DFT results

According to LAK on r²SCAN geometries, an O atom (bonded to 3 In and 1 Zn; 2.63 Å from the defect) at interstitial H (charge -1; as H on metal; nearest metals In at 1.8 Å, Zn at 1.9 Å, In at 2.5 Å, In at 2.8 Å and Zn at 2.8 Å) in indium zinc oxide (amorphous, 1 In per 1 Zn) (remark: such values missed their lab check; a learned potential made the glass; usually not the lowest form at this charge) has a ¹⁷O QCC (C_Q) of -1.84 MHz.
According to r²SCAN+rVV10, the etch step (*O)3Si(CF3) + H2O(g) → (*O)2Si(CF3)(OH) + *OH (H2O breaking the Si-O back bond) on α-cristobalite SiO2(101) at a single-silanol coverage of 4.9 groups/nm² (1.63 nm² slab model) has a dipole change Δμ per cell along the outward surface normal (adsorbed-product state minus starting surface) of 0.18 e Å.
At the transition-state theory on HSE06-D3(BJ)//r²SCAN+rVV10 level, the reaction Ru(chd)(CO)3 → RuC9H8O3(NH2)* (in which the surface's Si-N bond parts, with what it took from the surface in brackets; Ru(chd)(CO)3 = tricarbonyl(1,3-cyclohexadiene)ruthenium) at a full inhibitor layer of acetylacetone (enol) (bound by Hacac + NH2* → C5H7O2* + NH3; 3.4 per nm²), less one molecule per cell, on amorphous Si3N4 surface with 4.3 NH2 nm⁻² and 4.3 NH nm⁻² (1.16 nm² periodic slab, gas held at 10 Pa) (remark: not checked against measurements; a lower path may exist; its edge-sharing tetrahedra may be unusually reactive; one patch of a glass that a learned potential made; the product can fall back, so it assumes a further step that takes 1 s; the slab has a lower form; with estimated vibrations) shows a log10 of the site-normalized net reaction rate in s⁻¹ at 150 °C, with competing channels neglected of -21.9, a log10 of the site-normalized net reaction rate in s⁻¹ at 250 °C, with competing channels neglected of -20.7 and a log10 of the site-normalized net reaction rate in s⁻¹ at 350 °C, with competing channels neglected of -20.0.
According to r²SCAN+rVV10//rev-vdW-DF2, CH3 adsorbed on Ir(111) precovered with 1.9 (EtCp) per nm² (1.61 nm² cell) (remark: the same calculation in rev-vdW-DF2 missed its lab check on clean surfaces) has a surface binding energy of the adsorbate, Eb (negative if bound) of -2.01 eV.
According to HSE06 on r²SCAN+rVV10 geometries, Al0.75Sc0.25N:Mg (rock salt, 6.25 cation% Mg, 2.08% of N sites vacant for charge compensation) (σ = 0, single SQS configuration, Al33Sc12Mg3N47) (remark: this method missed its lab check) has a calculated VBM–CBM gap (counting any defect levels) of 1.84 eV.
At the PBE0-D3(BJ)/SMD//B3LYP-D4 with 12 explicit outer waters level, the formation of the [Cu(C5H7O2)(OH)]⁻ anion by H⁺ release from aqueous [Cu(C5H7O2)(H2O)] (ligand, in any protonation state: acetylacetonate) (remark: the same calculation in ωB97M-V/SMD missed its lab check; the method's mean absolute error on like measurements is 2.2 log units) shows an ionisation constant pKa at 25 °C of 9.8.
At the binary-encounter-Bethe (BEB) theory on Hartree-Fock orbitals with an ωB97M-V threshold level, gaseous AlOBr (name: bromooxoaluminium) (remark: not checked against measurements) shows a peak electron-impact TICS of 8.28 Å² and an incident electron energy at maximum ionization cross section of 69 eV.
At the ωB97M-V//ωB97X-D3(BJ) level, the gas-phase EI fragmentation CH3CHF2 + e⁻ → [CH3CHF]⁺ + F + 2e⁻ (parent molecule: 1,1-difluoroethane) shows a thermochemical threshold at 0 K of 12.95 eV.